{"compound": "TiVGe2", "space_group": "Immm", "method": "revTPSS", "calculated band gap [eV]": 0.0}
{"compound": "AlVSe2S2", "space_group": "Pm, No. 6", "system": "1:1 superlattice", "method": "PBE+D3(BJ)", "density of states within about 0.4 eV of the Fermi level [states/eV per atom]": 0.459, "spin polarisation near the Fermi level [%]": 20.55, "largest spin moment on one atom [μB]": 0.319}